Calculated properties

Task: estimate the DD-r2SCANH result for C4H9NO2Se (space group P-1, triclinic) ([010] axis strained by +1%, remaining dimensions unchanged).
Answer: theoretical energy gap 6.8 eV

Q: What does r2SCAN give for In3AuO6 (space group P-1) (at 2 GPa)?
A: The hole conductivity effective mass (directional harmonic mean) is 1.198 m₀ and the median energy of optical excitations is 6.490 eV.

Q: What does HSE06 give for CsPbBr3 (space group Cmcm, orthorhombic)?
A: The theoretical energy gap is 3.7 eV.

Task: estimate the PBEsol result for GdYO4 (space group Cm, monoclinic).
Answer: mean distance d_avg of the 7 nearest atoms from the Gd site 2.351 angstrom